Ni2Pt2Al5Si3 (space group Fmm2)
functional: LDA
remark: doubtful: it includes the strain energy of another functional's geometry
energy of mixing from NiPtAl4 and NiPtSi4 in the P4/mmm structure: -82.53 meV/atom